Crystal  Functional  Remark  Result
Pm-3m RbCaF3(110) on Fd-3m Si(110)  r2SCAN+rVV10  -  work of separation 1.08 J/m²; shortest film–substrate distance 1.71 Å; interfacial dipole energy -1.75 eV
orthorhombic Zr3AlN (001) on a tetragonal Hf3Ge2 (110) substrate  r2SCAN+rVV10  -  work of separation 3.35 J/m²; shortest film–substrate distance 2.42 Å; Φ(Zr3AlN) − Φ(Hf3Ge2) -0.416 eV
cubic ZrB12 (110) on a rhombohedral BiI3 (01-12) substrate  r2SCAN+rVV10  this method failed a lab check: work of separation  work of separation 1.02 J/m²
hexagonal Ti5Si3 (0001) on a W (111) [Im-3m] substrate  r2SCAN+rVV10  -  work of separation 5.55 J/m²; shortest film–substrate distance 2.49 Å; Φ(Ti5Si3) − Φ(W) -1.21 eV
film of Sn (100) on BeAl2O4 (100)  r2SCAN+rVV10  this method failed a lab check: a work of adhesion's change between two substrates  work of separation 0.870 J/m²; work of adhesion (capped at twice the metal surface energy) 0.870 J/m²; Young's contact angle 62.3 °
Fm-3m Pt(111) on P213 PtAl(110), fit 2  r2SCAN+rVV10  -  work of separation 3.90 J/m²; shortest film–substrate distance 2.37 Å; Φ(Pt) − Φ(PtAl) 1.12 eV
tetragonal SrO2 (001) on a cubic GeTe (110) substrate  r2SCAN+rVV10  -  work of separation 0.352 J/m²; shortest film–substrate distance 2.89 Å; interfacial dipole energy -0.360 eV
cubic HfMo2 (111) on a W (111) [Im-3m] substrate, coincidence cell 3  r2SCAN+rVV10  -  work of separation 5.36 J/m²; shortest film–substrate distance 2.48 Å; Φ(HfMo2) − Φ(W) 0.697 eV